FeCrO3 in Cmc21 was studied in r2SCAN+U, where its formation energy equals -2.0 eV per atom. Within DFT (r2SCAN), Al<sub>5</sub>Os<sub>4</sub> in I4/mmm is found to have a formation energy of -0.5 eV per atom.